Simulation summary

With r²SCAN+rVV10, we obtain for RuS in P4/nmm a plasma frequency of 3.66 eV, a rms Fermi velocity of 5.65 ×10⁵ m/s, a resistivity times mean free path of 21.1 ×10⁻¹⁶ Ω m², a lowest plasma frequency of 1.71 eV, a highest plasma frequency of 4.32 eV and a resistivity times mean free path along best axis of 15.2 ×10⁻¹⁶ Ω m².

Calculations on C₇H₁₁MnN₂O₄P in P2₁ with r²SCAN+rVV10 yield a largest spin moment within a sphere of 4.14 μB, a mean spin splitting in the top 1 eV of filled states of 0.002 eV, a mean spin splitting in the bottom 1 eV of empty states of 0.00 eV and a best other order less best altermagnet of 0.0 meV per magnetic atom.

With r2SCAN meta-GGA, we obtain for CaLaRhGa in Amm2 a reflectance (450 nm) of 51 %, a reflectance (550 nm) of 55 %, a reflectance (633 nm) of 54 % and a reflectance (650 nm) of 53 %.

With r2SCAN meta-GGA, we obtain for Ni₇AlSn₂As₂ in I4/mmm a states at Fermi level with spin-orbit coupling of 0.39 per eV per atom.

Calculations on ZnTa₂O₆ in P4₂/mnm with r2SCAN meta-GGA yield an elastic constant (C11) of 264 GPa, an elastic constant (C12) of 171 GPa, an elastic constant (C13) of 154 GPa, an elastic constant (C33) of 399 GPa, an elastic constant (C44) of 83.4 GPa and an elastic constant (C66) of 180 GPa.

With r2SCAN meta-GGA, we obtain for Sr₂CeOsO₆ in P2₁/c a nearest neighbours (Os–O) of 1.97 Å, a nearest neighbours (Ce–O) of 2.23 Å and a nearest neighbours (Sr–O) of 2.55 Å.

Calculations on Ba₂AgInO₄ in P4/mmm with GW (G0W0 from r²SCAN) yield a calculated least direct gap of 3.51 eV, a quasiparticle weight at valence top of 0.77, a quasiparticle weight at conduction bottom of 0.81, a calculated band gap with spin-orbit coupling of 3.03 eV and a calculated least direct gap with spin-orbit coupling of 3.46 eV.

With r2SCAN meta-GGA, we obtain for CrIrAl₅ in P4/mmm a unscreened plasma energy of free electrons of 4.80 eV, a least unscreened plasma energy over polarisations of 3.81 eV, a lowest plasmon of 17.74 eV, a plasmonic quality −ε1/ε2 at 633 nm of 0.09, a sunlight absorbed by an opaque piece of 43 % and a daylight through a 10 nm film of 25 %.